Calculated properties

optB86b-vdW on r2SCAN geometries run on Ti₂CN [I4₁/amd], diffusion of the Bi(Ti)-Vac(Ti) complex, an ordered alloy (remark: the same calculation in r2SCAN missed its lab check) finished: extrinsic diffusion activation energy (fixed vacancy concentration) = 3.84 eV
r2SCAN ΔSCF run on amorphous In-Ga-Zn-O (In:Ga:Zn = 4:1:1), nearest metal to an H on metal at an O vacancy holding one H (charge -1; with two electrons trapped on metals) (remark: not checked against measurements; a learned potential made the glass; without the cell's charged background, about 0.2 eV higher per unit of positive charge; most sites may ionize in a larger cell; some sites include a lasting rearrangement of the glass; most sites are probably less stable than at charge +1) finished: ΔEB(Zn 2p) relative to the Zn average in the defect-free film (mean of 6 sites where the atom is Zn) = -0.07 eV, Zn 2p binding energy minus its mean value in the defect-free film (minimum over 6 Zn sites) = -0.36 eV, XPS binding-energy shift of Zn 2p from the zinc average in the defect-free film (highest value among 6 sites where the probed atom is Zn) = 0.53 eV
harmonic transition-state theory on RPBE//rev-vdW-DF2 run on the reaction Si2Cl6* → 2 SiCl3* on Co/Si-terminated CoSi2(110) (remark: DFT didn't follow the whole path) finished: base-10 logarithm of the per-site reverse rate constant in s⁻¹ at 300 °C and unit coverages = -4.8, log10 of the fraction of gas-phase collisions with the surface that lead to reaction at 300 °C = -16.6
HSE06 on r2SCAN geometries run on amorphous In-Ga-Zn-O (In:Ga:Zn = 10:1:1), O atom (neighbours In at 2.07 Å (which has 4 O), In at 2.14 Å (5 O), In at 2.17 Å (5 O); 2.42 Å from the defect) at an O vacancy (charge 0; the missing O was bonded to 4 In; nearest metals In at 1.8 Å, In at 2.0 Å, In at 2.4 Å, In at 2.7 Å and In at 3.9 Å) (remark: such values missed their lab check; a learned potential made the glass) finished: ¹⁷O quadrupole coupling constant (C_Q) = 6.26 MHz, η (EFG) = 0.59